Simulation summary

tetragonal intermetallic Fe7Rh2Ga (P4/mmm)
functional: DFT (PBEsol)
net magnetic moment μ: 1.77 μ_B/atom

tetragonal NaLiSr4Co16Al12Si4 (P4/mmm)
functional: r2SCAN meta-GGA
net magnetic moment μ: 0.00 μ_B/atom

trigonal SnV2CS2 (P-3m1)
functional: DFT (PBEsol)
net magnetic moment μ: 0.00 μ_B/atom

rhombohedral potassium rhodium selenide (KRhSe2) (R-3m)
functional: HSE06 hybrid DFT
net magnetic moment μ: 0.00 μ_B/atom

orthorhombic magnesium tin oxide (MgSn2O3) (Pnma)
functional: r2SCAN meta-GGA
net magnetic moment μ: 0.00 μ_B/atom

skippenite (Bi2TeSe2)
functional: HSE06+D3
net magnetic moment μ: 0.00 μ_B/atom

tetragonal thulium iron silicide (TmFe2Si2) (I4/mmm)
functional: r2SCAN meta-GGA
remark: 4f moments left out
net magnetic moment μ: 0.99 μ_B/atom

cubic cobalt hafnium germanide (Co2HfGe) (Fm-3m)
functional: r2SCAN meta-GGA
net magnetic moment μ: 0.50 μ_B/atom

tetragonal silver palladium platinum sulfide (AgPd6PtS8) (P-4)
functional: OFR2
net magnetic moment μ: 0.00 μ_B/atom

tetragonal intermetallic RhIrGa2 (P4/mmm)
functional: r2SCAN meta-GGA
net magnetic moment μ: 0.00 μ_B/atom

BaAc3Cu2N4 (Amm2)
functional: r2SCAN meta-GGA
net magnetic moment μ: 0.00 μ_B/atom

hexagonal Ti5SiSb3 (P6_3/mcm)
functional: r2SCAN meta-GGA
net magnetic moment μ: 0.00 μ_B/atom